Simulation summary

Ba2MnO6Si (P21/m)
functional: r2SCAN+U
remark: the magnetic order is undecided
net spin moment: 0.30 μB per atom

Cu2P2Th (P-3m1)
functional: DFT-PBE
net spin moment: 0.00 μB per atom

BaBeO2 (I-42d)
functional: hybrid DFT (HSE06)
net spin moment: 0.00 μB per atom

Al2Ge2La (P-3m1)
functional: DFT (r2SCAN)
net spin moment: 0.00 μB per atom